compound & space group & case & method & remark & transverse orbital magnetoresistance Δρ/ρ (averaged over three axes, with field times mean free path at 100 T nm) [%] & transverse orbital magnetoresistance Δρ/ρ (averaged over three axes, with field times mean free path at 1000 T nm) [%] & longitudinal orbital magnetoresistance Δρ/ρ (averaged over three axes, with field times mean free path at 100 T nm) [%] & longitudinal orbital magnetoresistance Δρ/ρ (averaged over three axes, with field times mean free path at 1000 T nm) [%] \\
\hline
CrSi2-type TaGe$_{2}$ & - & r2SCAN-relaxed structure & LAK + Boltzmann transport with a constant mean free path & not checked against measurements & 1.4 & 39 & 0.58 & 15 \\
AuIn2 & Fm-3m & r2SCAN structure & PBEsol + Boltzmann transport with a constant mean free path & not checked against measurements & 0.82 & 30 & 0.53 & 17 \\
Au$_{4}$Al & No. 198 & r2SCAN-relaxed structure & PBEsol + Boltzmann transport with a constant mean free path & not checked against measurements & 3.8 & 98 & 1.9 & 26 \\
PtHg$_{4}$ & No. 229 & r2SCAN-relaxed structure & LAK + Boltzmann transport with a constant mean free path & not checked against measurements & 2.5 & 110 & 1.4 & 25 \\